Computed values

Q: What does LAK give for a Ni-on-Cu substitution (Ni_Cu) in SrCuP (P63/mmc) (dopant: Ni, 12.5%)?
A: The density of states N(E) averaged over approximately EF ± 0.4 eV is 0.151 states/eV per atom.

Q: What does GGA-PBEsol give for Zr4MoC5 (R-3m)?
A: The density of states N(E) averaged over approximately EF ± 0.4 eV is 0.261 states/eV per atom.

Task: estimate the GGA-PBEsol result for InGa2Sn3 (I-4m2).
Answer: density of states N(E) averaged over approximately EF ± 0.4 eV 0.572 states/eV per atom

Task: estimate the AM05 result for Pb4FeRuTa2O12 (I4/mmm).
Answer: density of states N(E) averaged over approximately EF ± 0.4 eV 0.190 states/eV per atom, spin polarization P close to the Fermi level -62.70 % and maximum site-projected spin moment 3.713 μB

Task: estimate the optB88-vdW result for MnP-type PdGe.
Answer: density of states N(E) averaged over approximately EF ± 0.4 eV 0.294 states/eV per atom

Task: estimate the r²SCAN result for Cr substituting for Re in hexagonal ReB2 (P63/mmc) (1 in 8).
Answer: density of states N(E) averaged over approximately EF ± 0.4 eV 0.249 states/eV per atom

Q: What does r²SCAN give for Li4Au2GaAs (R3m)?
A: The density of states N(E) averaged over approximately EF ± 0.4 eV is 0.216 states/eV per atom.

Q: What does PBE+D3(BJ)-ATM+SOC give for MgY (P-6m2)?
A: The density of states N(E) averaged over approximately EF ± 0.4 eV is 1.151 states/eV per atom.